Compound, Symmetry, Theory, Result
C12H18AgN5O3S, Pmn21, r2SCAN+rVV10, "electrons per atom (filled shells, Ag 4d) 9.9; band centre from the valence band top (filled shells, Ag 4d) -2.22 eV; electrons per atom (filled shells, C 2p) 2.7; band centre from the valence band top (filled shells, C 2p) -5.73 eV; electrons per atom (filled shells, O 2p) 4.9; band centre from the valence band top (filled shells, O 2p) -3.95 eV"
monoclinic HfTa₂Sn, "P2₁/m, monoclinic", r²SCAN, "electrons per atom (filled shells, Hf 5d) 3.1; band centre from the Fermi level (filled shells, Hf 5d) -1.97 eV; electrons per atom (filled shells, Ta 5d) 4.0; band centre from the Fermi level (filled shells, Ta 5d) -1.96 eV; electrons per atom (filled shells, Sn 5s) 1.3; band centre from the Fermi level (filled shells, Sn 5s) -8.37 eV"
rhombohedral Ba₂MnTiO₆, "R3̄m, rhombohedral", r2SCAN+U, "electrons per atom (filled shells, Ba 5p) 5.9; band centre from the valence band top (filled shells, Ba 5p) -10.40 eV; electrons per atom (filled shells, Mn 3d) 4.8; band centre from the valence band top (filled shells, Mn 3d) -3.84 eV; electrons per atom (filled shells, Ti 3d) 2.0; band centre from the valence band top (filled shells, Ti 3d) -3.06 eV"
Sr2In7Ga, P-4m2, r²SCAN, "electrons per atom (filled shells, Ga 4p) 2.1; band centre from the Fermi level (filled shells, Ga 4p) -3.07 eV"
rhombohedral Ba₂Au₆SnSi, "R3̄m, rhombohedral", r²SCAN, "electrons per atom (filled shells, Ba 5p) 6.0; band centre from the Fermi level (filled shells, Ba 5p) -14.32 eV; electrons per atom (filled shells, Au 5d) 9.7; band centre from the Fermi level (filled shells, Au 5d) -4.87 eV; electrons per atom (filled shells, Sn 5s) 1.6; band centre from the Fermi level (filled shells, Sn 5s) -8.10 eV"
NaSbTeS, R3m, r2SCAN+rVV10, "electrons per atom (filled shells, Sb 5s) 1.9; band centre from the valence band top (filled shells, Sb 5s) -8.06 eV; electrons per atom (filled shells, Sb 5p) 2.5; electrons per atom (filled shells, Te 5s) 1.8; band centre from the valence band top (filled shells, Te 5s) -10.65 eV; electrons per atom (filled shells, Te 5p) 4.5"
cubic CoRhGaAl, "F4̄3m, cubic", r²SCAN, "electrons per atom (filled shells, Co 3d) 8.0; band centre from the Fermi level (filled shells, Co 3d) -1.90 eV; electrons per atom (filled shells, Rh 4d) 8.5; band centre from the Fermi level (filled shells, Rh 4d) -3.25 eV; electrons per atom (filled shells, Ga 4s) 1.0; band centre from the Fermi level (filled shells, Ga 4s) -8.09 eV"
triclinic C₁₀H₁₄B₂Cl₄CuN₂O₄, "P1̄, triclinic", r2SCAN+rVV10, "electrons per atom (filled shells, N 2p) 3.4; band centre from the valence band top (filled shells, N 2p) -7.46 eV; electrons per atom (filled shells, H 1s) 0.6; band centre from the valence band top (filled shells, H 1s) -7.04 eV; electrons per atom (filled shells, Cu 3d) 9.3; band centre from the valence band top (filled shells, Cu 3d) -1.89 eV"
cubic ScZrPtCu, "F4̄3m, cubic", r²SCAN, "electrons per atom (filled shells, Sc 3d) 1.8; band centre from the Fermi level (filled shells, Sc 3d) -2.61 eV; electrons per atom (filled shells, Zr 4d) 3.2; band centre from the Fermi level (filled shells, Zr 4d) -2.57 eV; electrons per atom (filled shells, Pt 5d) 8.9; band centre from the Fermi level (filled shells, Pt 5d) -4.18 eV"
tetragonal Sc₂MgBi, "P4/mmm, tetragonal", r²SCAN, "electrons per atom (filled shells, Sc 3d) 2.0; band centre from the Fermi level (filled shells, Sc 3d) -1.26 eV; electrons per atom (filled shells, Bi 6s) 1.7; band centre from the Fermi level (filled shells, Bi 6s) -11.35 eV; electrons per atom (filled shells, Bi 6p) 4.1; band centre from the Fermi level (filled shells, Bi 6p) -3.00 eV"
monoclinic ScPd₈Bi₂, "C2/m, monoclinic", r²SCAN, "electrons per atom (filled shells, Sc 3d) 1.6; band centre from the Fermi level (filled shells, Sc 3d) -2.60 eV; electrons per atom (filled shells, Pd 4d) 9.4; band centre from the Fermi level (filled shells, Pd 4d) -2.68 eV; electrons per atom (filled shells, Bi 6s) 1.7; band centre from the Fermi level (filled shells, Bi 6s) -11.11 eV"
orthorhombic La₄ON₃, "Cmmm, orthorhombic", r²SCAN, "electrons per atom (filled shells, N 2p) 4.0; band centre from the Fermi level (filled shells, N 2p) -2.53 eV"
Fe5GeB2, I4/mcm, r²SCAN, "electrons per atom (filled shells, Fe 3d) 6.8; band centre from the Fermi level (filled shells, Fe 3d) -3.07 eV; electrons per atom (filled shells, Ge 4s) 1.4; band centre from the Fermi level (filled shells, Ge 4s) -10.34 eV; electrons per atom (filled shells, Ge 4p) 3.3; band centre from the Fermi level (filled shells, Ge 4p) -4.67 eV"
triclinic AgMgF₆, "P1̄, triclinic", r²SCAN, "electrons per atom (filled shells, Ag 4d) 8.6; band centre from the valence band top (filled shells, Ag 4d) -4.79 eV; electrons per atom (filled shells, F 2p) 5.6; band centre from the valence band top (filled shells, F 2p) -2.48 eV"
tetragonal BaPtGa₃, "I4mm, tetragonal", r²SCAN, "electrons per atom (filled shells, Ga 4p) 2.2; band centre from the Fermi level (filled shells, Ga 4p) -2.97 eV"
orthorhombic Pt₄Au, "Immm, orthorhombic", r²SCAN, "electrons per atom (filled shells, Pt 5d) 9.0; band centre from the Fermi level (filled shells, Pt 5d) -3.15 eV; electrons per atom (filled shells, Au 5d) 9.7; band centre from the Fermi level (filled shells, Au 5d) -4.37 eV"
tetragonal CaY₂Al₂, "P4/mbm, tetragonal", r²SCAN, "electrons per atom (filled shells, Y 4d) 2.1; band centre from the Fermi level (filled shells, Y 4d) -1.34 eV; electrons per atom (filled shells, Al 3p) 2.6; band centre from the Fermi level (filled shells, Al 3p) -1.59 eV"
monoclinic Sn₂OF₅, "C2/m, monoclinic", r²SCAN, "electrons per atom (filled shells, F 2p) 5.6; band centre from the valence band top (filled shells, F 2p) -3.80 eV"
hexagonal YNi₂Zn, "P6₃/mmc, hexagonal", r²SCAN, "electrons per atom (filled shells, Y 4d) 2.3; band centre from the Fermi level (filled shells, Y 4d) -2.36 eV; electrons per atom (filled shells, Ni 3d) 9.0; band centre from the Fermi level (filled shells, Ni 3d) -1.71 eV; electrons per atom (filled shells, Zn 3d) 9.9; band centre from the Fermi level (filled shells, Zn 3d) -7.28 eV"
monoclinic Cs₂Ti₆O₁₃, "C2/m, monoclinic", r²SCAN, "electrons per atom (filled shells, Cs 5p) 5.9; band centre from the valence band top (filled shells, Cs 5p) -6.04 eV; electrons per atom (filled shells, Ti 3d) 2.0; band centre from the valence band top (filled shells, Ti 3d) -3.02 eV; electrons per atom (filled shells, O 2p) 4.9; band centre from the valence band top (filled shells, O 2p) -2.24 eV"
triclinic Ba₁₃Au₂, "P1̄, triclinic", r²SCAN, "electrons per atom (filled shells, Ba 5p) 6.0; band centre from the valence band top (filled shells, Ba 5p) -14.79 eV; electrons per atom (filled shells, Au 5d) 9.8; band centre from the valence band top (filled shells, Au 5d) -4.90 eV"
orthorhombic UVSe₃, "Pnma, orthorhombic", r²SCAN, "electrons per atom (filled shells, U 6d) 2.3; electrons per atom (filled shells, U 5f) 3.0; band centre from the valence band top (filled shells, U 5f) -0.92 eV; electrons per atom (filled shells, V 3d) 3.8; band centre from the valence band top (filled shells, V 3d) -1.51 eV; electrons per atom (filled shells, Se 4p) 4.5"
InV9S12, R-3, r²SCAN, "electrons per atom (filled shells, In 5s) 1.9; band centre from the valence band top (filled shells, In 5s) -3.55 eV; electrons per atom (filled shells, In 5p) 0.8; electrons per atom (filled shells, V 3d) 3.8; band centre from the valence band top (filled shells, V 3d) -2.10 eV; electrons per atom (filled shells, S 3p) 4.7"
tetragonal Sc₅In₂Si, "I4/mcm, tetragonal", r²SCAN, "electrons per atom (filled shells, Sc 3d) 1.8; band centre from the Fermi level (filled shells, Sc 3d) -1.35 eV; electrons per atom (filled shells, In 5s) 1.3; band centre from the Fermi level (filled shells, In 5s) -5.87 eV; electrons per atom (filled shells, In 5p) 2.8; band centre from the Fermi level (filled shells, In 5p) -1.83 eV"
triclinic Ag₆Zn₃Ga₂, "P1̄, triclinic", r²SCAN, "electrons per atom (filled shells, Ag 4d) 9.8; band centre from the Fermi level (filled shells, Ag 4d) -5.24 eV; electrons per atom (filled shells, Zn 3d) 10; band centre from the Fermi level (filled shells, Zn 3d) -7.84 eV; electrons per atom (filled shells, Ga 4s) 1.5; band centre from the Fermi level (filled shells, Ga 4s) -6.83 eV"
tetragonal MgIr₄B₄, "P4₂/n, tetragonal", r²SCAN, "electrons per atom (filled shells, Ir 5d) 7.9; band centre from the Fermi level (filled shells, Ir 5d) -4.02 eV; electrons per atom (filled shells, B 2p) 2.6; band centre from the Fermi level (filled shells, B 2p) -5.44 eV"
triclinic C₂₂H₂₆Cl₂N₆Pd, "P1̄, triclinic", r2SCAN+rVV10, "electrons per atom (filled shells, N 2p) 2.7; band centre from the valence band top (filled shells, N 2p) -5.76 eV; electrons per atom (filled shells, H 1s) 0.7; band centre from the valence band top (filled shells, H 1s) -5.78 eV; electrons per atom (filled shells, Pd 4d) 8.8; band centre from the valence band top (filled shells, Pd 4d) -1.54 eV"
orthorhombic Li₂Si₂O₅, "Pbcn, orthorhombic", r²SCAN, "electrons per atom (filled shells, Si 3p) 0.9; band centre from the valence band top (filled shells, Si 3p) -4.39 eV; electrons per atom (filled shells, O 2p) 5.2; band centre from the valence band top (filled shells, O 2p) -2.41 eV"
orthorhombic ZrO₂, "Pca2₁, orthorhombic", r²SCAN, "electrons per atom (filled shells, Zr 4d) 1.7; band centre from the valence band top (filled shells, Zr 4d) -3.31 eV; electrons per atom (filled shells, O 2p) 4.9; band centre from the valence band top (filled shells, O 2p) -2.30 eV"
triclinic Ca₃C₃Se, "P1, triclinic", r²SCAN, "electrons per atom (filled shells, C 2p) 3.6; electrons per atom (filled shells, Se 4p) 5.4; band centre from the valence band top (filled shells, Se 4p) -3.08 eV"
TaV2AuN, P4/mmm, r²SCAN, "electrons per atom (filled shells, Ta 5d) 3.9; band centre from the Fermi level (filled shells, Ta 5d) -3.33 eV; electrons per atom (filled shells, V 3d) 3.8; band centre from the Fermi level (filled shells, V 3d) -2.21 eV; electrons per atom (filled shells, Au 5d) 9.5; band centre from the Fermi level (filled shells, Au 5d) -5.65 eV"
monoclinic La₄IrPt₂, "C2/m, monoclinic", r²SCAN, "electrons per atom (filled shells, La 5d) 2.0; band centre from the Fermi level (filled shells, La 5d) -2.48 eV; electrons per atom (filled shells, La 4f) 0.2; band centre from the Fermi level (filled shells, La 4f) -2.49 eV; electrons per atom (filled shells, Ir 5d) 8.0; band centre from the Fermi level (filled shells, Ir 5d) -2.54 eV"